Simulation summary

Pt2CoAl3 (P4/mmm), +1.5% uniaxial strain along [110] by vdW-DF3-opt1 (remark: without LO-TO splitting) -> top zone-centre optical mode 344 cm-1
tungsten tantalum nitride W4TaN5 (No. 187) by DFT (PBEsol) (remark: without LO-TO splitting) -> top zone-centre optical mode 541 cm-1
NbRhPtPd (I-4m2) by DFT (PBEsol) (remark: without LO-TO splitting) -> top zone-centre optical mode 197 cm-1
IrSnTe (P21/c) by DFT (PBEsol) (remark: without LO-TO splitting) -> top zone-centre optical mode 225 cm-1